Compound; Space group; Case; Functional; Remark; Result
AlY3C; Pm-3m; free carriers (electrons); HSE06 + SOC; -; "thermopower at room temperature for a doping level of 1e+18 cm⁻³ -32 μV/K; thermopower at room temperature for a doping level of 1e+19 cm⁻³ -34 μV/K; thermopower at room temperature for a doping level of 1e+20 cm⁻³ -40 μV/K; thermopower at room temperature for a doping level of 1e+21 cm⁻³ -28 μV/K"
Sr7Sn(BO3)6; R-3; electrons; r2SCAN + SOC; -; "thermopower at room temperature for a doping level of 1e+18 cm⁻³ -436 μV/K; thermopower at room temperature for a doping level of 1e+19 cm⁻³ -243 μV/K; thermopower at room temperature for a doping level of 1e+20 cm⁻³ -87 μV/K; thermopower at room temperature for a doping level of 1e+21 cm⁻³ -17 μV/K"
BaCl2·H2O; Pnma; free carriers (electrons); r2SCAN + SOC; -; "thermopower at room temperature for a doping level of 1e+18 cm⁻³ -396 μV/K; thermopower at room temperature for a doping level of 1e+19 cm⁻³ -210 μV/K; thermopower at room temperature for a doping level of 1e+20 cm⁻³ -91 μV/K; thermopower at room temperature for a doping level of 1e+21 cm⁻³ -26 μV/K"
h-BN; P63/mmc; holes; HSE06 + SOC; -; "thermopower at room temperature for a doping level of 1e+18 cm⁻³ 706 μV/K; thermopower at room temperature for a doping level of 1e+19 cm⁻³ 507 μV/K; thermopower at room temperature for a doping level of 1e+20 cm⁻³ 309 μV/K; thermopower at room temperature for a doping level of 1e+21 cm⁻³ 114 μV/K"
Ba2Zn3As2O2; I4/mmm; holes; HSE06 + SOC; -; "thermopower at room temperature for a doping level of 1e+18 cm⁻³ 422 μV/K; thermopower at room temperature for a doping level of 1e+19 cm⁻³ 236 μV/K; thermopower at room temperature for a doping level of 1e+20 cm⁻³ 106 μV/K; thermopower at room temperature for a doping level of 1e+21 cm⁻³ 40 μV/K"
β-sodium disulfide; P63/mmc; p-type transport; r2SCAN + SOC; -; "thermopower at room temperature for a doping level of 1e+18 cm⁻³ 663 μV/K; thermopower at room temperature for a doping level of 1e+19 cm⁻³ 466 μV/K; thermopower at room temperature for a doping level of 1e+20 cm⁻³ 279 μV/K; thermopower at room temperature for a doping level of 1e+21 cm⁻³ 124 μV/K"
TbPO4 (terbium phosphate); I41/amd; p-type transport; HSE06; -; "thermopower at room temperature for a doping level of 1e+18 cm⁻³ 685 μV/K; thermopower at room temperature for a doping level of 1e+19 cm⁻³ 488 μV/K; thermopower at room temperature for a doping level of 1e+20 cm⁻³ 295 μV/K; thermopower at room temperature for a doping level of 1e+21 cm⁻³ 152 μV/K"
ScBa2O3F; I4mm; free carriers (electrons); HSE06 + SOC; -; "thermopower at room temperature for a doping level of 1e+18 cm⁻³ -417 μV/K; thermopower at room temperature for a doping level of 1e+19 cm⁻³ -225 μV/K; thermopower at room temperature for a doping level of 1e+20 cm⁻³ -75 μV/K"
CdAg2GeTeSe3; Cm; free carriers (electrons); HSE06 + SOC; -; "thermopower at room temperature for a doping level of 1e+18 cm⁻³ -203 μV/K; thermopower at room temperature for a doping level of 1e+19 cm⁻³ -69 μV/K; thermopower at room temperature for a doping level of 1e+20 cm⁻³ -23 μV/K"
Nb7LaO12; P21/c; free carriers (electrons); HSE06; -; "thermopower at room temperature for a doping level of 1e+18 cm⁻³ -614 μV/K; thermopower at room temperature for a doping level of 1e+19 cm⁻³ -416 μV/K; thermopower at room temperature for a doping level of 1e+20 cm⁻³ -220 μV/K; thermopower at room temperature for a doping level of 1e+21 cm⁻³ -43 μV/K"
tetragonal thallium indium ditelluride; -; free carriers (electrons); HSE06 + SOC; -; "thermopower at room temperature for a doping level of 1e+18 cm⁻³ -482 μV/K; thermopower at room temperature for a doping level of 1e+19 cm⁻³ -288 μV/K; thermopower at room temperature for a doping level of 1e+20 cm⁻³ -123 μV/K; thermopower at room temperature for a doping level of 1e+21 cm⁻³ -31 μV/K"
3R-calcium digermanide; -; p-type transport; r2SCAN + SOC; The undoped crystal's own electrons and holes change the coefficient by 10 μV/K or more up to 10²⁰ per cm³ at 300 K, up to 10²⁰ at 600 K and up to 10²⁰ at 900 K, and the second set's often at heavier doping and lower temperature too. Those values, of which some even have their sign reversed, hang on the overlap, and on giving electrons and holes the same relaxation time. r2SCAN can close a real gap; "thermopower at room temperature for a doping level of 1e+18 cm⁻³ -25 μV/K; thermopower at room temperature for a doping level of 1e+19 cm⁻³ -25 μV/K; thermopower at room temperature for a doping level of 1e+20 cm⁻³ -24 μV/K; thermopower at room temperature for a doping level of 1e+21 cm⁻³ 9 μV/K"